Simulation summary

r2SCAN+rVV10 with HSE06 band edges predicts that the NaCl(100) (Fm-3m)/CaGa4O7(110) (C2/c) heterointerface has a valence band offset Ev(NaCl) − Ev(CaGa4O7) of -0.770 eV and a conduction band offset Ec(NaCl) − Ec(CaGa4O7) of 1.43 eV. r2SCAN+rVV10 gives Cmcm Pd3S(001) on P63mc AlN(11-20) (remark: this method failed a lab check: work of separation) an interface separation energy of 1.69 J m-2. r2SCAN+rVV10 predicts that F-43m AlSb(110) on Pnma BaCu2Se2(001) has an interface separation energy of 1.00 J m-2, a minimum interfacial distance of 2.44 angstrom and an interface dipole potential step ΔV of -0.371 eV. r2SCAN+rVV10 gives KErS2(10-14) (R-3m) on a BaMgF4(010) (Cmc21) substrate an interface separation energy of 0.766 J m-2, a minimum interfacial distance of 2.26 angstrom and an interface dipole potential step ΔV of 0.551 eV. r2SCAN+rVV10 predicts that Fm-3m Rb2Te(111) on P63/m Ba4Ta2O9(0001) has an interface separation energy of 0.817 J m-2, a minimum interfacial distance of 2.64 angstrom and an interface dipole potential step ΔV of -0.0328 eV. r2SCAN meta-GGA predicts that (Al,Tb)Ox-inserted amorphous SiO2/HfO2 (inserted cations: 50% Al, 50% Tb) (remark: a learned potential made the glass) has an increase in stack thickness of 2.29 angstrom and an energy per cation relative to the crystalline oxide of 0.155 eV. r2SCAN+rVV10 predicts that Pd(100) (Fm-3m) on an AlSb(100) (F-43m) substrate (remark: this method failed a lab check: work of separation) has an interface separation energy of 3.64 J m-2. r2SCAN+rVV10 predicts that TiN(100) (Fm-3m) on a Li3As(0001) (P63/mmc) substrate has a minimum interfacial distance of 1.91 angstrom and an interface dipole potential step ΔV of 0.661 eV.